First-principles data

ZrPtS2Se2 (space group P-3m1); rVV10; formation enthalpy: -1.02 eV per atom
GaPtYSr (space group Amm2); HSE; formation enthalpy: -0.80 eV per atom
SnK2Br4 (space group C2/m); PET-MAD-S 1.6 (machine-learned potential); formation enthalpy: -1.59 eV per atom
Zn2AuLaGe (space group Imm2); optB88-vdW (remark: doubtful: it includes the strain energy of another functional's geometry); formation enthalpy: -0.55 eV per atom
Al2CuPt (space group P-6m2); vdW-DF2 (remark: doubtful: it includes the strain energy of another functional's geometry); formation enthalpy: -0.36 eV per atom
CdAuCsTe2 (space group Cmme); vdW-DF3-opt2; formation enthalpy: -0.55 eV per atom
In3Zr3Mg2 (space group C222); GGA-PBEsol; formation enthalpy: -0.12 eV per atom
Ta3Sc2Zn (space group P4/mmm); vdW-DF3-opt2; formation enthalpy: 0.14 eV per atom
YLa3O6 (space group P3m1); GGA-PBEsol; formation enthalpy: -3.48 eV per atom
PbO2 (space group Pnma); DFT-LDA (remark: doubtful: it includes the strain energy of another functional's geometry); formation enthalpy: -1.09 eV per atom [experiment: PbO2 (P42/mnm): formation enthalpy -270.06 kJ/mol (298 K)]
Cu3Au-type CdPt3; HSE; formation enthalpy: -0.27 eV per atom
Cd2InSbO6 (space group R3); r²SCAN; formation enthalpy: -1.56 eV per atom
Ga2As2STe5 (space group R3m); r2SCAN+rVV10; formation enthalpy: -0.14 eV per atom
Rb4RuO4 (space group C2/m); r²SCAN; formation enthalpy: -1.36 eV per atom
AgK2LiO2 (space group I4/mmm); DFT-LDA (remark: doubtful: it includes the strain energy of another functional's geometry); formation enthalpy: -1.22 eV per atom
Hg7S6Se (space group R3m); GGA-PBEsol; formation enthalpy: -0.20 eV per atom
Cu4In (space group I4/m); DFT-LDA (remark: doubtful: it includes the strain energy of another functional's geometry); formation enthalpy: 0.02 eV per atom
Pt8IrCo (space group P4/m); rVV10; formation enthalpy: 0.01 eV per atom
V2ZrScAs2 (space group I4mm); GGA-PBEsol; formation enthalpy: -0.95 eV per atom
ScYCTe (space group P63mc); PET-MAD-S 1.6 (machine-learned potential); formation enthalpy: -1.09 eV per atom
ordered Mg0.4Cd0.2Zn0.4Se (space group I-4m2); GGA-PBEsol; formation enthalpy: -0.85 eV per atom
Zn2CuAg (space group Pmm2); PET-OMAD-S (machine-learned potential); formation enthalpy: -0.06 eV per atom
chalcopyrite GaCuS2 (space group I-42d); GGA-PBEsol; formation enthalpy: -0.62 eV per atom
HfCu4Al3 (space group P4/mmm); PET-OMat-S (machine-learned potential); formation enthalpy: -0.26 eV per atom
SrZn2CdGa (space group I4mm); r2SCAN+SOC (remark: doubtful: it includes the strain energy of another functional's geometry); formation enthalpy: -0.31 eV per atom
TiMo3S2Se6 (space group P3m1); HSE06+D3(BJ) (remark: doubtful: it includes the strain energy of another functional's geometry); formation enthalpy: -0.89 eV per atom
W2TiC2Si (space group Amm2); GGA-PBEsol; formation enthalpy: -0.19 eV per atom
La2Cr2O3Se2 (space group I4/mmm); LAK (remark: not the ground state; doubtful: it includes the strain energy of another functional's geometry); formation enthalpy: -2.45 eV per atom
Zn3MgCsP3 (space group Pmm2); r²SCAN; formation enthalpy: -0.52 eV per atom
Ni4Cu3 (space group R3); vdW-DF-cx (remark: doubtful: it includes the strain energy of another functional's geometry); formation enthalpy: 0.02 eV per atom
BaSr3ZnCd (space group Amm2); r2SCAN+SOC; formation enthalpy: -0.18 eV per atom
Sn3Te2I2 (space group C2/m); r²SCAN (remark: doubtful: it includes the strain energy of another functional's geometry); formation enthalpy: -0.43 eV per atom